DFT results

1. Sb4Se3Te3 [Pm], sheet, 3 layers: PBEsol+D3 (remark: doubtful) electron affinity 4.8 eV
2. TiMo2 [Fmmm]: DFT (PBE) lattice parameter a 3.150 Å, b 4.569 Å, length of lattice vector c 13.26 Å, mass per unit volume 8.347 g/cm3, average nearest-neighbor distance ⟨dNN⟩ 2.694 Å, min. internuclear distance 2.675 Å